Simulation summary

r²SCAN predicts that melilite-type MnSr2Si2O7 has an elongation of the equilibrium shape of 1, a flatness of the equilibrium shape of 1.31, a share of the equilibrium shape on its main form of face of 39 %, a mean surface energy of the equilibrium shape of 1.05 J/m², a formation energy of a 5 nm particle of -2.934 eV per atom and a sphericity of the equilibrium shape of 0.95.